Ca1 Mg5 Se6 [C2/m, #12] by LDA (remark: doubtful: it includes the strain energy of another functional's geometry) → heat of formation -1.4 eV/atom
TiPtCu [P4/nmm] by MACE-MPA-0 (machine-learned potential) → heat of formation -0.6 eV/atom
In1 Mn2 P2 [Cmmm, #65] by PBEsol (remark: not the ground state) → heat of formation -0.1 eV/atom
Hf3 S5 Se1 [Cm, #8] by PET-MAD-S 1.6+D3(BJ) (machine-learned potential) → heat of formation -1.8 eV/atom
Pb3 Se1 Te2 [Immm, #71] by PET-MAD-S 1.6 (machine-learned potential) → heat of formation -0.6 eV/atom
B1 Zr2 [R3m, #160] by MS-B86bl (remark: doubtful: it includes the strain energy of another functional's geometry) → heat of formation -0.5 eV/atom
O2 Pb1 Sr1 [Pmc21, #26] by PBEsol (remark: doubtful: it includes the strain energy of another functional's geometry) → heat of formation -1.9 eV/atom
Ga1 Hf2 In3 Pd6 [Cmmm, #65] by r2SCAN → heat of formation -0.7 eV/atom
Ag1 Ge1 In2 Sr1 [I4mm, #107] by PBEsol → heat of formation -0.4 eV/atom
LaGaSi [C2/m] by LDA → heat of formation -0.6 eV/atom
H2 Sr2 Te1 [I4/mmm, #139] by HSE06 (remark: doubtful: it includes the strain energy of another functional's geometry) → heat of formation -1.1 eV/atom
Ga1 Ni2 V1 [P4/mmm, #123] by vdW-DF-C09 → heat of formation -0.3 eV/atom
HfNb2N3 [P-6m2] by LDA → heat of formation -1.8 eV/atom
Hf1 S6 Se2 Sn3 [C2/m, #12] by PBEsol → heat of formation -0.6 eV/atom
C1 N5 Ta6 [P-6m2, #187] by r²SCAN+SOC → heat of formation -1.2 eV/atom
CoNi3 [I4/mmm] by r²SCAN+rVV10 → heat of formation 0.0 eV/atom